First-principles data

wurtzite GaN, sulfur at the nitrogen position complexed with an interstitial hydrogen atom, total magnetic moment 1 μB for q = +1 and 0 μB for q = 0, metastable configuration at q = +1 | HSE06 + one-dimensional multiphonon theory (remark: one charge is never the lowest (negative U); the pair isn't bound at some charges; such values missed their lab check badly, and real capture can be far faster) | direct multiphonon capture cross-section at 300 K (hole capture at charge 0): 8.9e-17 cm² | direct multiphonon capture cross-section at 150 K (hole capture at charge 0): 9.4e-17 cm² | direct multiphonon capture cross-section at 450 K (hole capture at charge 0): 1e-16 cm² | direct multiphonon capture coefficient at 300 K (hole capture at charge 0): 9e-10 cm³/s | activation energy of the capture cross-section near 300 K (hole capture at charge 0): 0.01 eV
Si2N2O (space group Cmc21), P on Si's site, net spin 1 μB at charge -2 and 0 μB at charge -3, in a metastable form at charge -2 | r²SCAN + one-dimensional multiphonon theory with HSE06 coupling (remark: it has rearranged away from the named sites; one charge is never the lowest (negative U); other routes probably dominate; the repulsion is overstated; such values missed their lab check badly, and real capture can be far faster) | direct multiphonon capture cross-section at 300 K (electron capture at charge -2): 1.4e-23 cm²